DFT results

Ruthenium on the hafnium site (Ru(Hf)) in monoclinic hafnium dioxide (P21/c, monoclinic) (net spin 0 μB at charge -2 and 1 μB at charge -3) was studied in DD-r2SCAN (remark: a lower electronic state was found; one charge is never the lowest (negative U); the carrier changes its orbital on the way; one vibration describes it poorly; from an extrapolated curve; such barriers missed their lab check, and real ones can be far lower), where its electron capture barrier Eb (classical, CCD, initial charge state q = -2) equals 0.64 eV and its Marcus barrier height for electron trapping at the defect with charge -2 equals 0.26 eV.
the reaction AlH2(Me-amd)* → AlH(Me-amd)* + H* on Rh(111) (Me-amd: N,N'-dimethylacetamidinate) was studied in optB88-vdW//rev-vdW-DF2 (remark: this method puts whole depositions too far uphill; a bond is so stretched that an adsorbate may be little more than its pieces), where its energy of reaction with all species adsorbed separately equals -0.13 eV.
TMGa adsorbed on the clean Ru(0001) surface (coverage 0.99 per nm², intact) was studied in r2SCAN+rVV10 (remark: at best metastable, as a reacted form is lower in r2SCAN+rVV10), where its E_def(surface) equals 0.23 eV, its deformation energy of the adsorbate equals 0.69 eV, its interaction energy of the deformed adsorbate and surface equals -2.80 eV and its non-local dispersion part of the adsorption energy equals -0.67 eV.
Within r2SCAN+rVV10//rev-vdW-DF2, cyclic CH2CH2CH2CHCH adsorbed on the Mo(110) surface (remark: the same calculation in rev-vdW-DF2 missed its lab check) is found to have an Ead (negative = bound) of -2.09 eV and a formation energy ΔEf with respect to gaseous CH4 and H2 of 3.34 eV.
Within r2SCAN with semicore states, an O atom (bonded to 4 Zn at 1.91 to 1.97 Å) in amorphous mixed oxide of indium, gallium and zinc in the atomic proportions 4:2:3 (defect-free, quenched sample 3) (remark: such values missed their lab check; a learned potential made the glass; the sign means little, as η is near 1) is found to have an oxygen-17 quadrupolar coupling C_Q of 1.98 MHz.
Within DFT-PBEsol, the band of the Mo-N stretch of NH bonded to Al and Mo (mixed with the Al-N stretch of NH bonded to Al and Mo; bend of NH bonded to Al and Mo; one mode per cell) at the reacting site after the step N-H* + MoO2Cl2 → N-MoO2Cl* + HCl on AlN(10-10) surface with each top-layer Al capped by one NH2 and each top-layer N by one H (0.9 nm² cell) (remark: not checked against measurements; the product may have lower forms) is found to have a surface-normal component of the infrared intensity per cell of 42 km/mol.
tetragonal (P42/nmc) Hf0.5Zr0.5O2 with Mg on 6.25% of the cation sites and compensating vacancies on 3.12% of the O sites (stress-free, one quasi-random Hf15Zr15Mg2O62 cell) was studied in DFT (LDA) (remark: not checked against measurements), where its min(apc, bpc, cpc) equals 5.018 Å, its intermediate edge length of the pseudocubic cell equals 5.022 Å and its largest of the three pseudocubic cell lengths equals 5.082 Å.
Within a collision-limit estimate on PBE0-D3(BJ) with Lindemann falloff, the gas-phase reaction Al(CH2CHCH2)(C2H5)2 → Al(C2H5)2 + CH2CHCH2 (remark: not checked against measurements) is found to have a log10 of the upper limit to the rate constant in s⁻¹ at 300 °C in 100 Pa of N2 of -5.9.
Within rev-vdW-DF2//r2SCAN+rVV10, the reaction SiHCl3(g) → SiCl3* + H* (dissociative adsorption) at the two atoms of the upper terrace's last dimer (bare Si and bare Si) on clean silicon (001) 2×1 surface with SB steps of the rebonded type (4.73 nm² cell) (remark: r2SCAN+rVV10 missed its lab check on barriers; the steps were kept buckled, though a level form with spins is lower in some methods) is found to have a ΔE‡ (from the adsorbed state) of 0.49 eV, an apparent activation energy (TS relative to the separated reactants) of 0.04 eV, an Ea,rev of 2.20 eV and an overall activation energy, largest rise from any state to a later one of 0.49 eV.
cleavage of free SiH2(OSiH3)⁺ into SiH(OSiH3) and H with the charge retained on the H fragment was studied in ωB97M-V//ωB97X-D3(BJ) (remark: not checked against measurements), where its dissociation energy at 0 K equals 8.79 eV.
an isolated pair of neutral Sn and Te atoms (lowest electronic state found, head-on collision, by centre-of-mass energy) was studied in scalar-relativistic r2SCAN (remark: not checked against measurements), where its turning-point distance for a collision energy of 1000 eV equals 0.736 Å and its turning-point distance for a collision energy of 3000 eV equals 0.530 Å.
solid Ga(acac)(Me)2 (molecular crystal, space group P-1, 2 formula units per primitive cell, hypothetical packing copied from the In analogue) was studied in r2SCAN+rVV10//rev-vdW-DF2 (remark: the same calculation in rev-vdW-DF2 missed its lab check on differences between like compounds; melting and decomposition are ignored), where its log10 of the vapor pressure in Pa at -50 °C equals -2.4, its log10 of the vapor pressure in Pa at 0 °C equals 1.0, its log10 of the vapor pressure in Pa at 25 °C equals 2.3, its log10 of the vapor pressure in Pa at 50 °C equals 3.4 and its temperature at which the vapour pressure of the solid reaches 1 Torr equals 295 K.
Within DFT-r2SCAN, interstitial O at the asymmetric 61.9° grain boundary (1 -5 5)/(-7 -1 1) (Σ17) in fluorite CoSi2 (site ranked 1 of 77 from the most stable by a learned potential, 0.99 solute atoms per nm²) (remark: may depend on the cell's size) is found to have a smallest distance between an oxygen atom and any silicon atom of 1.73 Å and a volume of the Voronoi polyhedron around the O solute of 12.4 Å3.
Within HSE06-D3(BJ)//r2SCAN+rVV10, the reaction O-H* + Hf(NMe2)4 → O-Hf(NMe2)3* + HNMe2 (first ligand exchange) on a-InGaZnO4 with 6.9 OH/nm² (1.16 nm² cell) (remark: not checked against measurements; one patch of a glass that a learned potential made) is found to have a reaction energy from separated reactants to separated products of -1.68 eV, an E(separated products, best site found) − E(separated reactants) of -2.41 eV, a ΔE_rxn from the separated reactants to the adsorbed products, prior to desorption of -2.53 eV and an energy needed to release the adsorbed product into the gas phase of 0.86 eV.
Fluorine on the oxygen site (F(O)) in rutile tin(IV) oxide (charge +1, no free-carrier scattering, 1e20 defects/cm³, averaged over directions) was studied in PBEsol (partly with r2SCAN force constants) + T-matrix and Boltzmann transport (remark: the same calculation in r2SCAN missed its lab check on dopants that give free carriers; the defect's scattering is probably a little low), where its lattice thermal conductivity κL at 200 K equals 56.5 W m⁻¹ K⁻¹, its lattice thermal conductivity κL at 400 K equals 25.4 W m⁻¹ K⁻¹ and its lattice thermal conductivity κL at 600 K equals 16.2 W m⁻¹ K⁻¹.
Within DFT-HSE06, near-interface Si dangling bond (back bonds: 2 Si, 1 O) in SiO2 on Si(001) (1.2 Å into the Si from interface 1, total charge 0, reaction: Si-H + HF → Si-F + H2) (remark: one path at one site in one model; the reactants have a lower arrangement; not checked against measurements) is found to have an IS energy vs. isolated neutral passivated site + HF(g) of 0.17 eV.
An In atom (bonded to 5 O; 3.33 Å from the defect) at an O vacancy holding one H (charge -1; as H on metal; the missing O was bonded to 3 In; nearest metals In at 2.0 Å, In at 2.0 Å, In at 2.2 Å, In at 3.3 Å and In at 3.8 Å) in amorphous In-Zn oxide (In:Zn = 2:1) was studied in DFT-r2SCAN (remark: such values missed their lab check, which had only other elements; a learned potential made the glass; the structure isn't a minimum in HSE06; it may ionize in a larger cell; metals trap two of the electrons, and in HSE06 such forms are almost never as stable as charge +1; includes a lasting rearrangement of the glass), where its ¹¹⁵In quadrupole coupling C_Q (eQV_zz/h) equals -133 MHz and its η (EFG) equals 0.75.
Within RPBE//rev-vdW-DF2, the surface reaction AlH(CH3)2I(ads) + ScI2(ads) → Al(CH3)2I(ads) + ScHI2(ads) on Al/Sc-terminated Al3Sc(111) (remark: this method puts whole depositions too far uphill) is found to have an energy of reaction with all species adsorbed separately of -0.14 eV.
the gas-phase dissociation MeNO2 → NO2 + CH3 (parent molecule: nitromethane) was studied in CCSD(T)//ωB97X-D3(BJ) (remark: not checked against measurements), where its dissociation energy at 0 K equals 2.54 eV.
A surface Ir atom (bonded to 9 Ir, and to C and Cr of the adsorbate; 0.2 Å above the adsorbate-free surface's top heavy atom) beside reacted Cr(CO)6 (split into C4CrO4 (on Ir) and 2 × CO (on Ir)) on bare Ir(111) slab (coverage 0.98 per nm²) was studied in r2SCAN+rVV10 (remark: other products may be lower), where its shortest Ir–Ir bond length equals 2.70 Å, its longest Ir–Ir bond length equals 2.82 Å, its Ir(surface)-C(adsorbate) bond distance equals 2.06 Å and its Ir(surface)-Cr(adsorbate) bond distance equals 2.57 Å.
Within r2SCAN on HSE06 geometries, phosphorus on the silicon site complexed with a carbon vacancy defect (P(Si)–Vac(C)) in 4H-carborundum (4H polytype, charge +2, spin 1/2, on the quasi-cubic site of C and the quasi-cubic site of Si, about C3v symmetry, nucleus: Si with 3 C at 1.85 to 1.86 Å, 3.25 Å from the atom with the most spin, mean of 3 alike) (remark: the isotropic part lacks core polarization) is found to have a ²⁹Si Fermi contact term of -51.9 MHz and an anisotropic ²⁹Si hyperfine constant b (A∥ = a + 2b) of -7.53 MHz.
Within RPBE//r2SCAN+rVV10, the reaction SiH2Cl* → SiH2* + Cl* (decomposition of an adsorbed fragment; the group's Cl moves to a surface Si atom that is three or more bonds from its site, and its Si atom bonds to a surface Si atom that is two bonds from its site) at the two atoms of one dimer (Si-SiH2Cl and Si-Cl) on otherwise clean Si(001)-2×1, with one Ge atom just under the site (2.36 nm² cell) (remark: r2SCAN+rVV10 missed its lab check on barriers; a state with two lone dangling bonds may have a lower, spin-polarized form) is found to have a forward reaction barrier, Ea,fwd of 0.83 eV and an Ea,rev of 1.16 eV.
gaseous Zr(NMe2)⁺ (triplet, rearranged, cation of: (dimethylamido)zirconium) was studied in B2GP-PLYP-D3(BJ)//ωB97X-D3(BJ) (remark: the singlet is spin-contaminated, so the true gap is probably about twice this), where its electronic energy of the singlet state with respect to the triplet state equals 0.21 eV.
aqueous Si-N scission with OH⁻ as the etching species (Si(CH3)2(NH2)-NHSiH3 cluster for SiCN) (3 further explicit waters, etchant at 1 mol/L, associative path) was studied in ωB97M-V/C-PCM//B3LYP-D4 (remark: this method missed its lab check; the change with temperature is unreliable; ωB97M-V's Si-N barriers are far below those from measured etch rates), where its common logarithm of the transition-state theory (TST) rate per bond per second in 1 molar etchant at 80 °C equals -2.6.